{"compound": "WMo2Se2S4", "space_group": "P3m1", "method": "r2SCAN+rVV10 shifted to the HSE06 gap", "ordinary refractive index at 589 nm": 4.53, "refractive index at 589 nm for light polarized along c": 3.17}
{"compound": "W3Te4Se2", "space_group": "P3m1", "method": "r2SCAN+rVV10 shifted to the HSE06 gap", "ordinary refractive index at 589 nm": 4.77, "refractive index at 589 nm for light polarized along c": 3.57}